Calculated properties

InGaZnO4 (P2/m), F on O's site next to interstitial F, Ga and Zn ordered in rows, charge +1, spin 1/2, on the O site with 2 Ga and 2 Zn at a mean 1.99 Å, about C1 symmetry, nucleus: Ga with 5 O at 1.89 to 2.09 Å, 3.5 Å from the atom with the most spin | PBEsol on HSE06 geometries (remark: the sign means little, as η is near 1) | e²qQ/h for ⁶⁹Ga 6.23 MHz